Computed values

compound  symmetry  method  density of states within about 0.2 eV of the Fermi energy [states/eV per atom]
trigonal NbGe$_2$O$_6$  P$\bar{3}$1m, trigonal  PBEsol  0.329